{"formula": "In2Al5As5Sb2", "sg": "R3m", "xc": "DFT-PBE", "calculated band gap [eV]": 0.27}